Calculations on AlCl adsorbed on Al/Cu-terminated θ-CuAl2(101) with rev-vdW-DF2 yield a shortest adsorbate-to-substrate Al–Cu bond distance of 2.52 Å, a shortest Al_ads–Al_surf distance of 2.74 Å and an Al–Cl bond length in the adsorbate of 2.14 Å.
With rev-vdW-DF2, we obtain for AlH2(Me-amd) adsorbed on Al/Cu-terminated η2-CuAl(001) (axes b < c < a) (Me-amd: N,N'-dimethylacetamidinate) a shortest adsorbate-to-substrate Al–Cu bond distance of 2.72 Å, a shortest Al_ads–Al_surf distance of 3.12 Å, a shortest adsorbate-to-substrate N–Al bond distance of 2.01 Å, a shortest adsorbate-to-substrate C–Al bond distance of 2.07 Å, a shortest adsorbate-to-substrate H–Cu bond distance of 1.66 Å and an Al–N bond length in the adsorbate of 1.93 Å.